First-principles data

Calculations on Ni3Mn2 (R-3m, no. 166) (-3.6% (10-10) biaxial strain) with PET-OMat-S (machine-learned potential) yield an energy relative to the unstrained cell of 35.95 meV/atom and a mean in-plane stress, positive in tension of -15.87 GPa. Calculations on MgZnO2 (C2/m) (-3% biaxial strain in the (001) plane) with PBEsol yield an energy relative to the unstrained cell of 20.43 meV/atom and a mean in-plane stress, positive in tension of -11.66 GPa. Calculations on SC16 gallium(III) arsenide (Pa-3, no. 205) (ε_[110] = +1%, uniaxial) with HSE06 yield an energy relative to the unstrained cell of 0.795 meV/atom and a uniaxial stress, positive in tension of 1.155 GPa. Calculations on Sn2TiSc3N2 (P3m1, no. 156) (-0.8% (0001) biaxial strain) with SevenNet-l3i5 (machine-learned potential) yield an energy relative to the unstrained cell of 1.402 meV/atom and a mean in-plane stress, positive in tension of -1.711 GPa. Calculations on YCuSTe (P21/c) (+0.75% shear strain between [010] and [100]) with PET-OMat-S (machine-learned potential) yield an energy relative to the unstrained cell of 0.103 meV/atom and a shear stress of 0.208 GPa. Calculations on AgSr5 (P4/mmm, no. 123) (+2% (100) biaxial strain) with LDA (remark: doubtful) yield an energy relative to the unstrained cell of 5.546 meV/atom. With rev-vdW-DF2, we obtain for ordered Mo0.25W0.75Te2 (Imm2, no. 44) (-2% (010) biaxial strain) an energy relative to the unstrained cell of 10.28 meV/atom and a mean in-plane stress, positive in tension of -3.294 GPa. Calculations on YBO2Se (Cmc21) (+1.2% uniaxial strain along [010]) with MACE-MPA-0+D3(BJ) (machine-learned potential) yield an energy relative to the unstrained cell of 0.351 meV/atom and a uniaxial stress, positive in tension of 0.481 GPa. With PET-OMat-S (machine-learned potential), we obtain for Mn2HfBa3O9 (P-3m1, no. 164) (shear strain of +4.5% between the [0001] and [11-20] directions) an energy relative to the unstrained cell of 7.156 meV/atom and a shear stress of 3.579 GPa. With MACE-MPA-0 (machine-learned potential), we obtain for CuCo7Nb3Ti (R3m, no. 160) (uniaxial [11-20] strain of -4.5%, laterally clamped) an energy relative to the unstrained cell of 29.16 meV/atom and a uniaxial stress, positive in tension of -17.30 GPa. Calculations on SnTiMg4O8 (P-1, no. 2) (-1.5% (001) biaxial strain) with PBEsol yield an energy relative to the unstrained cell of 4.782 meV/atom and a mean in-plane stress, positive in tension of -3.995 GPa. With MACE-MPA-0 (machine-learned potential), we obtain for Sn3TiO8 (Immm, no. 71) (-2% (001) biaxial strain) an energy relative to the unstrained cell of 14.92 meV/atom and a mean in-plane stress, positive in tension of -10.40 GPa. Calculations on ZnTe (zinc telluride) (P63mc, no. 186) (-1% (0001) biaxial strain) with r2SCAN yield an energy relative to the unstrained cell of 2.126 meV/atom and a mean in-plane stress, positive in tension of -1.177 GPa. With PBEsol, we obtain for HgIn4As4Se (R3m) (+1.5% shear strain between [0001] and [1-100]) an energy relative to the unstrained cell of 0.406 meV/atom and a shear stress of 0.307 GPa. Calculations on oxide argyrodite Li6PO5Br (+1.5% biaxial (001) strain at constant perpendicular cell length) with PBEsol yield an energy relative to the unstrained cell of 1.614 meV/atom and a mean in-plane stress, positive in tension of 2.062 GPa. With PBEsol, we obtain for Cu2NiCoLa2Si4 (P4mm, no. 99) (+1.5% (110) biaxial strain) an energy relative to the unstrained cell of 4.362 meV/atom and a mean in-plane stress, positive in tension of 2.932 GPa. Calculations on PtCo4Nb (F-43m, no. 216) (+3% (001) biaxial strain) with PET-OMat-S (machine-learned potential) yield an energy relative to the unstrained cell of 21.43 meV/atom and a mean in-plane stress, positive in tension of 8.746 GPa. With r2SCAN, we obtain for Sn4PbSe5 (C2/m, no. 12) (+2.4% (001) biaxial strain) an energy relative to the unstrained cell of 9.445 meV/atom and a mean in-plane stress, positive in tension of 2.251 GPa. With LDA, we obtain for IrNb (P4/mmm, no. 123) (ε_[001] = +2%, uniaxial) (remark: doubtful) an energy relative to the unstrained cell of 6.256 meV/atom. Calculations on VHfTi2N4 (R3m, no. 160) (+1.5% (0001) biaxial strain) with MACE-MPA-0 (machine-learned potential) yield an energy relative to the unstrained cell of 5.573 meV/atom and a mean in-plane stress, positive in tension of 5.999 GPa. With PET-OMat-S (machine-learned potential), we obtain for AlPt6Y2 (C2/m, no. 12) (-1.5% (001) biaxial strain) an energy relative to the unstrained cell of 7.178 meV/atom and a mean in-plane stress, positive in tension of -4.406 GPa. Calculations on NiCoFe5 (Cm, no. 8) (-3% (100) biaxial strain) with PET-OMat-S (machine-learned potential) yield an energy relative to the unstrained cell of 16.68 meV/atom and a mean in-plane stress, positive in tension of -7.415 GPa. With CHGNet 0.3.0 (machine-learned potential), we obtain for MoSr3O6 (P21/c, no. 14) (+2% (100) biaxial strain) an energy relative to the unstrained cell of 4.729 meV/atom and a mean in-plane stress, positive in tension of 2.641 GPa. Calculations on MnSr3N3 (P63/m, no. 176) (+1% (0001) biaxial strain) with PET-OMat-S (machine-learned potential) yield an energy relative to the unstrained cell of 0.613 meV/atom and a mean in-plane stress, positive in tension of 0.471 GPa. With MACE-MPA-0 (machine-learned potential), we obtain for rutile VO2 (P42/mnm) (-1.5% uniaxial strain along [110]) an energy relative to the unstrained cell of 2.177 meV/atom and a uniaxial stress, positive in tension of -4.549 GPa. Calculations on Cu7Ni5 (P3m1, no. 156) (+2.4% (0001) biaxial strain) with PET-OMat-S (machine-learned potential) yield an energy relative to the unstrained cell of 12.17 meV/atom and a mean in-plane stress, positive in tension of 6.855 GPa. Calculations on Cd5Hg2Te7 (R3m) (+3% biaxial strain in the (0001) plane) with PET-MAD-S 1.6 (machine-learned potential) yield an energy relative to the unstrained cell of 12.98 meV/atom and a mean in-plane stress, positive in tension of 1.953 GPa. With PET-OMat-S (machine-learned potential), we obtain for FeBe5 (F-43m, no. 216) (ε_[001] = +1.5%, uniaxial) an energy relative to the unstrained cell of 1.026 meV/atom and a uniaxial stress, positive in tension of 2.651 GPa. Calculations on MgZrF6 (magnesium fluorozirconate) (P4/mmm, no. 123) (+1.6% (001) biaxial strain) with OFR2 yield an energy relative to the unstrained cell of 6.679 meV/atom and a mean in-plane stress, positive in tension of 3.740 GPa. Calculations on wurtzite zinc(II) selenide (P63mc, no. 186) (ε_[1-100] = -1.5%, uniaxial) with Stillinger-Weber (force field) yield an energy relative to the unstrained cell of 1.154 meV/atom and a uniaxial stress, positive in tension of -1.073 GPa. Calculations on ZnSiO3 (zinc metasilicate) (R32, no. 155) (-1% (0001) biaxial strain) with SevenNet-l3i5 (machine-learned potential) yield an energy relative to the unstrained cell of 2.592 meV/atom and a mean in-plane stress, positive in tension of -4.550 GPa. With rev-vdW-DF2, we obtain for θ-tantalum mononitride (P-6m2, no. 187) (shear strain of +4.5% between the [1-100] and [11-20] directions) an energy relative to the unstrained cell of 15.87 meV/atom and a shear stress of 10.63 GPa.